First-principles data

r2SCAN meta-GGA predicts that calcium pentafluoroaluminate (CaAlF<sub>5</sub>) in C222<sub>1</sub> has a net spin moment of 0.00 Bohr magnetons per atom. r2SCAN meta-GGA gives NiOsSi in Pnma a net spin moment of 0.00 Bohr magnetons per atom. r2SCAN meta-GGA gives Rb<sub>4</sub>Ti<sub>4</sub>Si<sub>3</sub>O<sub>16</sub> in P-43m a net spin moment of 0.00 Bohr magnetons per atom. r2SCAN+U gives Mn<sub>2</sub>O(SO<sub>4</sub>) in I4<sub>1</sub>/amd a net spin moment of 0.00 Bohr magnetons per atom. r2SCAN+rVV10 predicts that cubic boron arsenide in F-43m has a net spin moment of 0.00 Bohr magnetons per atom. r2SCAN meta-GGA predicts that CuMoSe<sub>2</sub> in Cm has a net spin moment of 0.00 Bohr magnetons per atom. r2SCAN+U gives Li<sub>4</sub>CrO<sub>5</sub> in F-43m a net spin moment of 0.00 Bohr magnetons per atom. r2SCAN meta-GGA predicts that trigonal RbLi₅Se₃ in P3̄m1 has a net spin moment of 0.00 Bohr magnetons per atom.